Computed values

According to r²SCAN, sulvanite Cu3NbSe4 (P-43m) has a dω_max/dP of 1.8 cm-1/GPa, a Gruneisen parameter of the highest phonon mode of 0.22, a lowest mode gamma of vibrations at 50 cm-1 or higher of -0.2 and a K of 38 GPa. At the r2SCAN+rVV10 level, CsAuSe (Cmcm, no. 63) shows a dω_max/dP of 6.1 cm-1/GPa, a Gruneisen parameter of the highest phonon mode of 0.45, a lowest mode gamma of vibrations at 50 cm-1 or higher of -0.3 and a K of 17 GPa. According to r²SCAN, Cu2CdSiSe3S (Cm, no. 8) has a dω_max/dP of 8.4 cm-1/GPa, a Gruneisen parameter of the highest phonon mode of 1.28, a lowest mode gamma of vibrations at 50 cm-1 or higher of -2.1 and a K of 70 GPa. At the r²SCAN level, Lu3RuO7 (Amm2) shows a dω_max/dP of 3.6 cm-1/GPa, a Gruneisen parameter of the highest phonon mode of 0.61, a lowest mode gamma of vibrations at 50 cm-1 or higher of -4.6 and a K of 141 GPa. At the r²SCAN level, C15 Laves phase BaPd2 shows a dω_max/dP of 6.8 cm-1/GPa, a Gruneisen parameter of the highest phonon mode of 2.99, a lowest mode gamma of vibrations at 50 cm-1 or higher of 0.3 and a K of 81 GPa. According to r²SCAN, Ca3Ga2P4 (C2/c, no. 15) has a dω_max/dP of 8.2 cm-1/GPa, a Gruneisen parameter of the highest phonon mode of 1.31, a lowest mode gamma of vibrations at 50 cm-1 or higher of 0.3 and a K of 60 GPa. According to r²SCAN, D8m Cr5Si3 (remark: In frozen waves, with the same functional and other k-points, the mode nearest to the one at 97 cm⁻¹ lies at 126, so that frequency is doubtful) has a dω_max/dP of 7.2 cm-1/GPa, a Gruneisen parameter of the highest phonon mode of 1.80, a lowest mode gamma of vibrations at 50 cm-1 or higher of 0.95 and a K of 140 GPa. According to r2SCAN+rVV10, BaSnF4 (P4/nmm, no. 129) has a dω_max/dP of 1.7 cm-1/GPa, a Gruneisen parameter of the highest phonon mode of 0.12, a lowest mode gamma of vibrations at 50 cm-1 or higher of 0.12 and a K of 33 GPa. At the r²SCAN level, TaRu3 (Pm-3m, no. 221) shows a dω_max/dP of 2.0 cm-1/GPa, a Gruneisen parameter of the highest phonon mode of 3.01, a lowest mode gamma of vibrations at 50 cm-1 or higher of 2.8 and a K of 298 GPa. According to r²SCAN, Be2SnGeAs4 (I-4, no. 82) has a dω_max/dP of 13.0 cm-1/GPa, a Gruneisen parameter of the highest phonon mode of 1.73, a lowest mode gamma of vibrations at 50 cm-1 or higher of -0.7 and a K of 72 GPa. At the r²SCAN level, Sr3WN4 (Pmn2_1, no. 31) shows a dω_max/dP of 5.0 cm-1/GPa, a Gruneisen parameter of the highest phonon mode of 0.42, a lowest mode gamma of vibrations at 50 cm-1 or higher of -2.3 and a K of 74 GPa. At the r²SCAN level, LiYW2O8 (P2/c, no. 13) shows a dω_max/dP of 4.0 cm-1/GPa, a Gruneisen parameter of the highest phonon mode of 0.36, a lowest mode gamma of vibrations at 50 cm-1 or higher of -2.52 and a K of 83 GPa. At the r²SCAN level, Mg5In2 (Ibam, no. 72) shows a dω_max/dP of 9.6 cm-1/GPa, a Gruneisen parameter of the highest phonon mode of 1.53, a lowest mode gamma of vibrations at 50 cm-1 or higher of 1.1 and a K of 45 GPa. According to r²SCAN, Ba2CaC6O6N6 (R-3, no. 148) has a dω_max/dP of 4.7 cm-1/GPa, a Gruneisen parameter of the highest phonon mode of 0.15, a lowest mode gamma of vibrations at 50 cm-1 or higher of -0.06 and a K of 49 GPa. According to r2SCAN+U, CaV2O4 (C222_1, no. 20) has a dω_max/dP of 3.3 cm-1/GPa, a Gruneisen parameter of the highest phonon mode of 0.93, a lowest mode gamma of vibrations at 50 cm-1 or higher of 0.62 and a K of 183 GPa. According to r²SCAN, chalcopyrite AgAlS2 has a dω_max/dP of 9.2 cm-1/GPa, a Gruneisen parameter of the highest phonon mode of 1.46, a lowest mode gamma of vibrations at 50 cm-1 or higher of 0.58 and a K of 70 GPa.